DFT results

| Formula | Space group | Case | Functional | Result |
|---|---|---|---|---|
| MoCrC2 | P63/mmc | - | PBEsol | mean density of states in a window of roughly ±0.4 eV centred on EF 0.373 states/eV per atom |
| (001) lacunar spinel Mo4GaS8 surface | F-43m | 4.9 Å thick | PBE | electron affinity (EA) 4.82 eV |